Calculated properties

gaseous Ir(CH3C(O)O)F5 | ωB97M-V//ωB97X-D3(BJ) (remark: the doublet is spin-contaminated, so the true gap may be twice this; strong spin-orbit coupling is left out) | doublet-minus-quartet energy: 36.0 kJ mol⁻¹